crystal  space group  case  theory  result
W5Cr  P4/mmm, no. 123  in the V5Cr lattice  DFT-r2SCAN  density of states N(E) averaged over approximately EF ± 0.2 eV 0.453 states/eV per atom
ScCuSi  Cmcm, no. 63  -  BEEF-vdW  density of states N(E) averaged over approximately EF ± 0.4 eV 0.470 states/eV per atom